DFT results

Y3NiAlS7 (P63), P substituting for S (site 3 of 3), 1 in 14 by HSE06 (remark: doubtful) -> computed max. energy gap near E_F 1.298 eV